Computed values

- CuAl (space group C2/m), interstitial H next to a vacancy of Cu, vacancy on the 4i Cu site whose nearest neighbor is Al at 2.49 Å, cell with β = 125°: r2SCAN relaxation volume (240-site supercell) -2.2 Å³, distance from the defect atom to the nearest Cu atom 1.81 Å, distance from the H defect atom to the center of the vacant site 1.53 Å, Bader charge of the H defect atom -0.81 e
- cubic ZnS, vacancy–Cl defect pair (Vac_S–Cl_S), lowest-energy configuration for each charge state: r2SCAN (remark: not checked against measurements) relaxation volume (charge +1, Fermi level at the valence band top) -8.1 Å³, relaxation volume (charge +1, Fermi level at the conduction band bottom) 1.3 Å³, slope of the formation energy with tensile biaxial strain in the (001) plane (charge +1, Fermi level at the valence band top, minimum over orientations) 6 meV/%, slope of the formation energy with tensile biaxial strain in the (001) plane (charge +1, Fermi level at the valence band top, maximum over orientations) 50 meV/%, slope of the formation energy with tensile strain under uniaxial stress along [110] (charge +1, Fermi level at the valence band top, minimum over orientations) -8 meV/%, slope of the formation energy with tensile strain under uniaxial stress along [110] (charge +1, Fermi level at the valence band top, maximum over orientations) 59 meV/%
- CuAu-I ordered InGaAs2 (space group P-4m2), Cr on Ga's site, an ordered alloy, in its lowest form at each charge: HSE06 (remark: not checked against measurements) relaxation volume (charge 0) 0.4 Å³, slope of the formation energy with tensile biaxial strain in the (001) plane (charge 0) -48 meV/%, slope of the formation energy with tensile strain under uniaxial stress along [100] of the tetragonal cell (charge 0, minimum over orientations) -56 meV/%, slope of the formation energy with tensile strain under uniaxial stress along [100] of the tetragonal cell (charge 0, maximum over orientations) 8 meV/%
- InP (space group F-43m), Fe on In's site at the coherent twin boundary on (111), a rotation twin, charge 0: r²SCAN (VASP) relaxation volume (far from the fault) -14.9 Å³
- 3C-SiC (space group F-43m), B–Al defect pair (B_C–Al_Si), lowest-energy configuration for each charge state: r2SCAN (remark: not checked against measurements) relaxation volume (charge -1, Fermi level at the valence band top) 8.4 Å³, relaxation volume (charge -1, Fermi level at the conduction band bottom) 8.9 Å³, slope of the formation energy with tensile biaxial strain in the (001) plane (charge -1, Fermi level at the valence band top) -161 meV/%, slope of the formation energy with tensile strain under uniaxial stress along [110] (charge -1, Fermi level at the valence band top, minimum over orientations) -113 meV/%, slope of the formation energy with tensile strain under uniaxial stress along [110] (charge -1, Fermi level at the valence band top, maximum over orientations) -58 meV/%
- wurtzite BeO (space group P63mc), K in an interstitial position, most stable configuration on the diffusion path: PBEsol (remark: not checked against measurements) relaxation volume (charge +1, Fermi level at the valence band top) 25.3 Å³, relaxation volume (charge +1, Fermi level at the conduction band bottom) 33.0 Å³
- wurtzite AlN (space group P63mc), Y–Ti defect pair (Y_Al–Ti_Al), lowest-energy configuration for each charge state: r2SCAN (remark: not checked against measurements) relaxation volume (charge -1, Fermi level at the valence band top) 18.5 Å³, relaxation volume (charge -1, Fermi level at the conduction band bottom) 11.8 Å³, slope of the formation energy with tensile biaxial strain in the (001) plane (charge -1, Fermi level at the valence band top) -649 meV/%, slope of the formation energy with tensile strain under uniaxial stress along [100] (charge -1, Fermi level at the valence band top, minimum over orientations) -234 meV/%, slope of the formation energy with tensile strain under uniaxial stress along [100] (charge -1, Fermi level at the valence band top, maximum over orientations) -230 meV/%
- wurtzite GaN (space group P63mc), F on N's site next to In on Ga's site, in its lowest form at each charge: r2SCAN (remark: not checked against measurements) relaxation volume (charge 0) 11.1 Å³, slope of the formation energy with tensile biaxial strain in the (001) plane (charge 0) -150 meV/%, slope of the formation energy with tensile strain under uniaxial stress along [100] (charge 0, minimum over orientations) -81 meV/%, slope of the formation energy with tensile strain under uniaxial stress along [100] (charge 0, maximum over orientations) 5 meV/%
- cubic LiAl (space group Fd-3m), vacancy–C defect pair (Vac_Li–C_i): r2SCAN (remark: only metastable, as the same atoms are lower as a pair; another form has nearly the same energy) relaxation volume (256-site supercell) 5.4 Å³, distance from the defect atom to the nearest Al atom 1.92 Å, distance from the C defect atom to the center of the vacant site 1.64 Å
- corundum (Al2O3), Mg–La defect pair (Mg_Al–La_Al), lowest-energy configuration for each charge state: DD-r²SCAN (remark: not checked against measurements) relaxation volume (charge -1, Fermi level at the valence band top) 21.8 Å³, relaxation volume (charge -1, Fermi level at the conduction band bottom) 13.8 Å³, slope of the formation energy with tensile biaxial strain in the (001) plane (charge -1, Fermi level at the valence band top) -866 meV/%, slope of the formation energy with tensile strain under uniaxial stress along [100] (charge -1, Fermi level at the valence band top, minimum over orientations) -323 meV/%, slope of the formation energy with tensile strain under uniaxial stress along [100] (charge -1, Fermi level at the valence band top, maximum over orientations) -293 meV/%
- tetragonal LaSi2 (space group I41/amd), vacancy–N defect pair (Vac_Si–N_i), in a hole beside the vacant site: r2SCAN relaxation volume (216-site supercell) 5.1 Å³, distance from the defect atom to the nearest Si atom 1.75 Å, distance from the N defect atom to the center of the vacant site 2.61 Å, Bader charge of the N defect atom -1.92 e
- HfO2 (space group Pca21), Si on Hf's site next to Ti on Hf's site, in its lowest form at each charge: DD-r²SCAN (remark: not checked against measurements) relaxation volume (charge -1, Fermi level at the valence band top) -4.7 Å³, relaxation volume (charge -1, Fermi level at the conduction band bottom) -6.5 Å³